IrCo2Ga3 (space group P4/mmm), neutral Ga vacancy (next to 8 Co and 6 Ga), 24-atom cell, from the pure elements by PBEsol → energy of formation 2.07 eV
pyrite-type PdAs₂, neutral As vacancy defect (Vac_As), 24-atom host supercell, Pd-rich regime by LDA → energy of formation 1.72 eV
CoAgAl₂ (space group P4/mmm), neutral Al vacancy defect (Vac_Al), 32-site supercell, all Δμ = 0 relative to the elemental phases by PBEsol → energy of formation 1.93 eV
In₃GaAl₂As₆ (space group P3m1), neutral Al vacancy defect (Vac_Al) (site 2 of 2), 36-site supercell, all Δμ = 0 relative to the elemental phases by PBEsol (remark: doubtful) → energy of formation 2.89 eV